Computed values

At the EV93 level, SnC9Si2 (P-4m2) shows a density of states within about 0.4 eV of the Fermi level of 0.047 states/eV per atom. At the PBEsol level, cubic FeRh2In (Pm-3m) shows a density of states within about 0.4 eV of the Fermi level of 0.749 states/eV per atom, a spin polarisation near the Fermi level of -60.80 %, a shear modulus (Hill average) of 48.52 GPa, a Young's modulus (Hill average) of 134.5 GPa, a largest spin moment on one atom of 3.192 μB and a magnetocrystalline anisotropy (positive for an easy axis) of 0.000 meV/atom. According to PBEsol, monoclinic TiNbSi4 (C2/m) ((001) biaxial strain, ε = +3%) has a density of states within about 0.4 eV of the Fermi level of 0.447 states/eV per atom, an energy relative to the unstrained cell of 18.51 meV/atom and a mean in-plane stress, positive in tension of 6.782 GPa. At the PBEsol level, tetragonal Ti5Al11 (P4mm) (uniaxial strain ε = +2.4% along [110]) shows a density of states within about 0.4 eV of the Fermi level of 0.488 states/eV per atom, an energy relative to the unstrained cell of 5.390 meV/atom and a uniaxial stress, positive in tension of 4.671 GPa. At the mBEEF level, cubic CoNi5S8 (F-43m) shows a density of states within about 0.4 eV of the Fermi level of 0.512 states/eV per atom. At the r²SCAN+D3(BJ) level, ZrMo3S8 (Imm2) (-1% biaxial strain in the (010) plane) (remark: doubtful: the average over energy may be far from the value at the Fermi level itself, and can even change the other way) shows a density of states within about 0.4 eV of the Fermi level of 0.258 states/eV per atom. According to r2SCAN, hexagonal V3ZnN2 (P6_3/mmc) has a density of states within about 0.4 eV of the Fermi level of 0.597 states/eV per atom. At the AM05 level, Hf3Zr2VN6 (P3m1) shows a density of states within about 0.4 eV of the Fermi level of 0.421 states/eV per atom. At the PBEsol level, rhombohedral Y5Ti3N8 (R-3m) (+1.6% strain along the [1-100] axis, no transverse cell relaxation) shows a density of states within about 0.4 eV of the Fermi level of 0.276 states/eV per atom, an energy relative to the unstrained cell of 3.704 meV/atom and a uniaxial stress, positive in tension of 5.968 GPa. At the PBEsol level, rhombohedral PtAgF6 (R-3) (P-1 starting geometry) shows a density of states within about 0.4 eV of the Fermi level of 0.739 states/eV per atom and an energy relative to the R-3 structure of 0.00 meV/atom. According to r²SCAN+D3(BJ)-ATM, LaCu3O4 (Pm-3n) (at 12 GPa) has a density of states within about 0.4 eV of the Fermi level of 0.383 states/eV per atom. According to mBEEF, orthorhombic Hf3Cr2In3 (Immm) (FM spin arrangement) has a density of states within about 0.4 eV of the Fermi level of 0.696 states/eV per atom, a spin polarisation near the Fermi level of -30.98 % and a largest spin moment on one atom of 2.685 μB. According to v2-sregTM, orthorhombic Ta6CrOsRu4 (Immm) has a density of states within about 0.4 eV of the Fermi level of 0.873 states/eV per atom. At the r2SCAN level, orthorhombic Y8C2BiPb3 (Amm2) ((001) biaxial strain, ε = -0.8%) shows a density of states within about 0.4 eV of the Fermi level of 0.451 states/eV per atom, an energy relative to the unstrained cell of 1.758 meV/atom and a mean in-plane stress, positive in tension of -1.346 GPa. At the r²SCAN+SOC level, orthorhombic ZrRuSi (Pnma) (uniaxial strain ε = -1.2% along [001]) shows a density of states within about 0.4 eV of the Fermi level of 0.426 states/eV per atom. At the r2SCAN level, tetragonal Fe3Pt12Al (P4/mmm) ((001) biaxial strain, ε = +1.5%) shows a density of states within about 0.4 eV of the Fermi level of 0.668 states/eV per atom, a spin polarisation near the Fermi level of -2.82 % and a largest spin moment on one atom of 3.560 μB.